Calculated properties

Within SOGGA11, P2O5 (space group P63/mmc, hexagonal) is found to have a mean electron effective mass of 0.64 m_e. Within DFT-LDA, ordered Ga0.8Al0.2Sb (space group Cm, monoclinic) (remark: doubtful: the gap is so narrow that the bands may be inverted) is found to have a mean electron effective mass of 0.02 m_e. Within r2SCAN meta-GGA, AuTl2I3Br2 (space group P-1, triclinic) (remark: doubtful) is found to have a mean electron effective mass of 0.17 m_e. Within HSE06 hybrid DFT, Ag2PbGeO4 (space group I222, orthorhombic) is found to have a mean electron effective mass of 0.67 m_e. C7H6N4Te3 (space group P-1) was studied in HSE12s, where its mean electron effective mass equals 1.05 m_e. Within HSE06 hybrid DFT, ZnN6 (space group C2) (-3% biaxial strain in the (001) plane) (remark: doubtful) is found to have a mean electron effective mass of 1.31 m_e. chalcopyrite-type CuPN2 (uniaxially strained by -1.6% along [001]) was studied in r2SCAN meta-GGA, where its mean electron effective mass equals 0.40 m_e. Within optB86b-vdW, C6H8N2O2 (space group P21/c, monoclinic) is found to have a mean electron effective mass of 2.65 m_e. Ba2I3Br (space group P-3m1) was studied in r2SCAN meta-GGA (remark: doubtful: two programs disagree under PBEsol), where its mean electron effective mass equals 0.47 m_e. KNaSr2Cl6 (space group R3) (-0.8% biaxial strain in the (10-10) plane) was studied in r2SCAN meta-GGA, where its mean electron effective mass equals 0.45 m_e. Cs2KCrF6 (space group Fm-3m) was studied in r2SCAN meta-GGA, where its mean electron effective mass equals 2.79 m_e. Within GGA-PBEsol, MgCs2Si (space group Cmcm, orthorhombic) is found to have a mean electron effective mass of 0.15 m_e. Within r2SCAN+SOC, Rb2MgBr2Cl2 (space group I4/mmm) (on the lattice of Cs2MgBr2Cl2) is found to have a mean electron effective mass of 0.39 m_e. Within GGA-PBEsol, CrNa3F6 (space group P-31c, trigonal) (remark: doubtful) is found to have a mean electron effective mass of 7.90 m_e. Within GLLB-SC, SrPdCl6 (space group R-3) is found to have a mean electron effective mass of 2.89 m_e. Al4Se4TeS (space group Pmm2, orthorhombic) (+3% (100) biaxial strain) was studied in r2SCAN meta-GGA, where its mean electron effective mass equals 0.28 m_e.